Computed values

Calculations on a (112̄0)-oriented hexagonal LaY surface (P6̄m2) (5.3 Å film) with GGA-PBE yield an electronic density of states near the Fermi level (within about 0.2 eV) of 1.914 states/eV per atom.